Computed values

Q: What does MACE-MPA-0 (machine-learned potential) give for La2RhNiB2N2 [P-4m2]?
A: The Hill-averaged shear modulus GH is 56.51 GPa, the Young's modulus (Voigt–Reuss–Hill average) is 147.2 GPa, the stiffness matrix element C11 is 188.7 GPa, the stiffness matrix element C12 is 100.7 GPa, the stiffness matrix element C13 is 86.12 GPa and the stiffness matrix element C33 is 193.6 GPa.

Q: What does MACE-MPA-0 (machine-learned potential) give for BaSrInGaO5 [Cm]?
A: The Hill-averaged shear modulus GH is 44.51 GPa, the Young's modulus (Voigt–Reuss–Hill average) is 115.5 GPa, the highest Γ-point phonon frequency of the simulation cell is 676.9 cm-1, the alloy formation enthalpy from the Ima2 parent compounds Ba2InGaO5 and Sr2InGaO5 is 11.53 meV/atom, the Poisson's ratio (Voigt–Reuss–Hill average) is 0.298 and the polycrystalline longitudinal sound velocity is 5.207 km/s.